First-principles data

At the r2SCAN meta-GGA level, Na2Cu3Ge4O12 (#2) shows a vib. free energy (50 K) of 69 meV atom⁻¹, a vib. free energy (100 K) of 67 meV atom⁻¹, a vib. free energy (200 K) of 57 meV atom⁻¹, a vib. free energy (298 K) of 40 meV atom⁻¹, a vib. free energy (600 K) of -49 meV atom⁻¹ and a vib. free energy (1000 K) of -221 meV atom⁻¹.
At the r2SCAN meta-GGA level, Ga4AsP3 (P-43m) shows a vib. free energy (50 K) of 43 meV atom⁻¹, a vib. free energy (100 K) of 40 meV atom⁻¹, a vib. free energy (200 K) of 26 meV atom⁻¹, a vib. free energy (298 K) of 3 meV atom⁻¹, a vib. free energy (600 K) of -110 meV atom⁻¹ and a vib. free energy (1000 K) of -318 meV atom⁻¹.
At the r2SCAN meta-GGA level, NiAs-type chromium(II) telluride (#194) shows a vib. free energy (50 K) of 21 meV atom⁻¹, a vib. free energy (100 K) of 15 meV atom⁻¹, a vib. free energy (200 K) of -10 meV atom⁻¹, a vib. free energy (298 K) of -48 meV atom⁻¹, a vib. free energy (600 K) of -207 meV atom⁻¹ and a vib. free energy (1000 K) of -477 meV atom⁻¹.
According to r²SCAN+rVV10, CaAl2Si2-type BaCd2As2 has a vib. free energy (50 K) of 20 meV atom⁻¹, a vib. free energy (100 K) of 13 meV atom⁻¹, a vib. free energy (200 K) of -14 meV atom⁻¹, a vib. free energy (298 K) of -53 meV atom⁻¹, a vib. free energy (600 K) of -216 meV atom⁻¹ and a vib. free energy (1000 K) of -493 meV atom⁻¹.